First-principles data

compound, theory, remark, density of the dielectric [g/cc], ε_inf (insulator)
amorphous Si0.7Sc0.3O1.85/4H-SiC stack, r²SCAN, a learned potential made the glass, 2.528, 2.528
amorphous Hf0.8Ga0.2O1.9/4H-SiC stack, r²SCAN, a learned potential made the glass, 8.430, 4.051
amorphous Si0.7Nb0.3O1.84N0.2 on 4H-SiC, r²SCAN, a learned potential made the glass, 2.828, 2.836
amorphous B0.6Al0.4O0.91N0.39/4H-SiC stack, r²SCAN, a learned potential made the glass, 2.281, 2.701
amorphous Mg0.6Sr0.4O/4H-SiC stack, r²SCAN, a learned potential made the glass, 3.647, 3.085
amorphous Sm0.9Sc0.1O1.5/4H-SiC stack, r²SCAN, a learned potential made the glass, 6.711, 3.983
amorphous La0.9Mg0.1O1.45/4H-SiC stack, r²SCAN, a learned potential made the glass, 5.860, 4.126
amorphous La0.8Si0.2O1.6/silicon stack, r²SCAN, a learned potential made the glass; this method failed its lab check, 5.597, 3.793
amorphous InPrO3/gallium nitride stack, r²SCAN, a learned potential made the glass, 6.467, 4.159
amorphous Ta0.8B0.2O2.3/Si3Ge stack, r²SCAN, a learned potential made the glass; this method failed its lab check, 6.099, 3.602
amorphous Ga0.9Ta0.1O1.6/molybdenum diselenide monolayer stack, r²SCAN, a learned potential made the glass; this method failed its lab check, 5.437, 3.499
amorphous Zr0.7P0.3O1.31N0.56/tungsten diselenide monolayer stack, r²SCAN, a learned potential made the glass; this method failed its lab check, 4.506, 4.534
amorphous Ta0.9Al0.1O2.4/SiGe stack, r²SCAN, a learned potential made the glass; this method failed its lab check, 6.533, 3.785
amorphous MgO on InAs, r²SCAN, a learned potential made the glass; this method failed its lab check, 2.906, 2.899
amorphous Si0.6Hf0.4O1.22N0.52/4H-SiC stack, r²SCAN, a learned potential made the glass, 5.066, 3.381
amorphous Ga0.9In0.1O1.5 on 4H-SiC, r²SCAN, a learned potential made the glass, 5.225, 3.548
amorphous Be0.8Al0.2O1.1/molybdenum disulfide monolayer stack, r²SCAN, a learned potential made the glass; this method failed its lab check, 2.464, 2.612
amorphous Ti0.6La0.4O1.8/gallium nitride stack, r²SCAN, a learned potential made the glass, 4.692, 4.375
amorphous Hf0.8Er0.2O1.9/gallium nitride stack, r²SCAN, a learned potential made the glass, 8.963, 4.051
amorphous Dy0.7Y0.3O1.5/3C-SiC stack, r²SCAN, a learned potential made the glass; this method failed its lab check, 7.115, 3.775
amorphous Zr0.9Al0.1O1.67N0.19/silicon stack, r²SCAN, a learned potential made the glass; this method failed its lab check, 5.091, 4.628
amorphous Mg0.8Al0.2O1.1/germanium stack, r²SCAN, a learned potential made the glass; this method failed its lab check, 2.866, 2.799
amorphous B0.8Mg0.2O1.4 on InAs, r²SCAN, a learned potential made the glass; this method failed its lab check, 1.877, 2.125
amorphous Zr0.9Ba0.1O1.9/4H-SiC stack, r²SCAN, a learned potential made the glass, 5.258, 4.340